EAM (force field) run on FeCoPtNi in Pmmm, +1.5% uniaxial strain along [010], other dimensions held finished: strain energy per atom = 1.760 meV/atom, σ (uniaxial, tension positive) = 3.173 GPa
PET-OMat-S (machine-learned potential) run on SnMg2F6 in P-62m, -0.5% uniaxial strain along [0001] finished: strain energy per atom = 0.090 meV/atom, σ (uniaxial, tension positive) = -0.404 GPa
SevenNet-l3i5 (machine-learned potential) run on yttrium scandium gallium nitride (YSc4GaN6) in P2/m, no. 10, uniaxial strain ε = +1.5% along [100] finished: strain energy per atom = 2.387 meV/atom, σ (uniaxial, tension positive) = 4.221 GPa
N12 run on Sb4Te3 in R-3m, no. 166, uniaxial strain ε = -1.5% along [11-20] finished: strain energy per atom = 1.102 meV/atom, σ (uniaxial, tension positive) = -0.718 GPa
BKS (force field) run on α-quartz silicon(IV) oxide in P3_221, no. 154, shear strain of +4.5% between the [0001] and [11-20] directions finished: strain energy per atom = 4.034 meV/atom, shear component of the stress tensor = 2.260 GPa
r²SCAN run on MgCdSeTe in R3m, no. 160, biaxially strained by +1% in the (10-10) plane finished: strain energy per atom = 1.141 meV/atom, half-trace of the in-plane stress tensor (compression negative) = 0.658 GPa
PET-OMAD-S (machine-learned potential) run on strontium (Sr) in Im-3m, no. 229, biaxially strained by -0.75% in the (111) plane finished: strain energy per atom = 0.546 meV/atom, half-trace of the in-plane stress tensor (compression negative) = -0.234 GPa
r²SCAN run on brownmillerite Sr2In2O5, biaxially strained by -1.6% in the (100) plane finished: strain energy per atom = 4.422 meV/atom, half-trace of the in-plane stress tensor (compression negative) = -2.703 GPa
PET-MAD-S 1.6 (machine-learned potential) run on HfTiRh6 in P4/mmm, +2.4% biaxial strain in the (001) plane, other dimensions held finished: strain energy per atom = 24.82 meV/atom, half-trace of the in-plane stress tensor (compression negative) = 10.93 GPa
PBEsol+D3(BJ) run on wurtzite aluminium nitride in P6_3mc, no. 186, shear strain of +4.5% between the [1-100] and [11-20] directions finished: strain energy per atom = 7.813 meV/atom, shear component of the stress tensor = 5.366 GPa
GGA-PBEsol run on Cs4Ca2Cl4IBr3 in Amm2, no. 38, uniaxial strain ε = -1% along [010] finished: strain energy per atom = 0.389 meV/atom, σ (uniaxial, tension positive) = -0.297 GPa
r²SCAN run on CaSeO3 in P21/c, +1.5% biaxial strain in the (010) plane, other dimensions held finished: strain energy per atom = 2.118 meV/atom, half-trace of the in-plane stress tensor (compression negative) = 1.933 GPa
rev-vdW-DF2 run on bismuth(III) bromide (BiBr3) in P2_1/c, no. 14, uniaxial strain ε = -1% along [010] finished: strain energy per atom = 0.228 meV/atom, σ (uniaxial, tension positive) = -0.173 GPa
MACE-MPA-0+D3(BJ) (machine-learned potential) run on Cd2SeTe in P3m1, no. 156, shear strain of +4.5% between the [0001] and [11-20] directions finished: strain energy per atom = 1.970 meV/atom, shear component of the stress tensor = 0.432 GPa
PET-OMAD-S (machine-learned potential) run on AgCuHgGeTe4 in I-4, no. 82, +1.6% uniaxial deformation along [110], cell otherwise fixed finished: strain energy per atom = 1.674 meV/atom, σ (uniaxial, tension positive) = 1.130 GPa
HSE06+D3 run on C4H8N2O2Se in P-1, no. 2, uniaxial strain ε = -3% along [010] (remark: doubtful: the differences between the cells may be largely numerical noise or rounding) finished: strain energy per atom = 0.321 meV/atom
optB88-vdW run on Sb2InSn in P4/mmm, no. 123, (001) in-plane biaxial strain of -3%, no out-of-plane cell relaxation (remark: doubtful) finished: strain energy per atom = 23.13 meV/atom
LDA run on Be5Fe in F-43m, +3% uniaxial strain along [001], other dimensions held finished: strain energy per atom = 6.110 meV/atom, σ (uniaxial, tension positive) = 8.530 GPa
rev-vdW-DF2 run on Nb3TeI7 in P3m1, -1.6% uniaxial strain along [11-20] finished: strain energy per atom = 2.232 meV/atom, σ (uniaxial, tension positive) = -1.359 GPa
PET-OMat-S (machine-learned potential) run on Co2FeSi in Fm-3m, -1.5% uniaxial strain along [111] finished: strain energy per atom = 2.462 meV/atom, σ (uniaxial, tension positive) = -4.822 GPa
PET-MAD-S 1.6 (machine-learned potential) run on KLiZn3O4 in Cm, +1.5% biaxial strain in the (001) plane, other dimensions held finished: strain energy per atom = 3.423 meV/atom, half-trace of the in-plane stress tensor (compression negative) = 2.904 GPa
PET-OMat-S (machine-learned potential) run on Mg2Cu3Si-type Mn2Co3Ge, biaxially strained by -0.5% in the (11-20) plane finished: strain energy per atom = 0.364 meV/atom, half-trace of the in-plane stress tensor (compression negative) = -0.944 GPa
GGA-PBEsol run on bismuth tungsten oxide (Bi2WO6) in C2/m, no. 12, -4.5% uniaxial deformation along [010], cell otherwise fixed finished: strain energy per atom = 33.88 meV/atom, σ (uniaxial, tension positive) = -16.53 GPa
PET-OMAD-S (machine-learned potential) run on NiAs-type IrSn in P63/mmc, +0.75% biaxial strain in the (11-20) plane finished: strain energy per atom = 1.239 meV/atom, half-trace of the in-plane stress tensor (compression negative) = 1.296 GPa
GGA-PBEsol run on monoclinic barium bismuth oxide in C2/m, no. 12, +3% uniaxial deformation along [001], cell otherwise fixed finished: strain energy per atom = 9.151 meV/atom, σ (uniaxial, tension positive) = 5.841 GPa
rigid-ion Morse (force field) run on Ba3SrMg2Si4O14 in Cm, no. 8, uniaxial strain ε = +2% along [010] finished: strain energy per atom = 1.900 meV/atom, σ (uniaxial, tension positive) = 1.981 GPa
Tersoff (force field) run on GeSi2 in P-3m1, no. 164, biaxially strained by -2.4% in the (0001) plane finished: strain energy per atom = 15.90 meV/atom, half-trace of the in-plane stress tensor (compression negative) = -5.227 GPa
PET-OMat-S (machine-learned potential) run on chromium iron cobalt boride (Cr6FeCoB4) in Amm2, no. 38, biaxially strained by -0.8% in the (001) plane finished: strain energy per atom = 1.749 meV/atom, half-trace of the in-plane stress tensor (compression negative) = -3.971 GPa
r²SCAN run on Au8Ag intermetallic in I4/mmm, no. 139, uniaxial strain ε = +1% along [110] (remark: doubtful: the k-mesh, or the interpolation on it, may be too coarse) finished: strain energy per atom = 0.745 meV/atom, σ (uniaxial, tension positive) = 1.354 GPa
r²SCAN run on Ni2AgCu2Al5 in C2/m, +2.4% biaxial strain in the (010) plane (remark: doubtful) finished: strain energy per atom = 11.52 meV/atom
PET-OMat-S (machine-learned potential) run on FePt3 intermetallic in I4/mmm, no. 139, biaxially strained by -0.75% in the (001) plane finished: strain energy per atom = 1.220 meV/atom, half-trace of the in-plane stress tensor (compression negative) = -1.745 GPa
GFN1-xTB (tight binding) run on Si5GeSn4 in R3m, no. 160, biaxially strained by +1% in the (10-10) plane finished: strain energy per atom = 1.708 meV/atom, half-trace of the in-plane stress tensor (compression negative) = 1.004 GPa